Calculated properties

Formula, Symmetry, Functional, Remark, Result
La₂ScPd₃Ga₄, P4̄m2, r2SCAN, -, real part of the dielectric constant at a wavelength of 633 nm -9.0; dielectric loss factor ε″ at 633 nm wavelength 14
LaAgZn₃, Cmcm, r2SCAN, "metallic, and in good metals electrons carry most of the heat", ratio of bulk modulus to shear modulus 3.69; longitudinal wave speed cL 3.75 km s⁻¹; transverse speed of sound 1.67 km s⁻¹; average elastic wave velocity vm 1.89 km s⁻¹; characteristic Debye temperature Θ 207 K; minimum lattice thermal conductivity κ_min 0.53 W m⁻¹ K⁻¹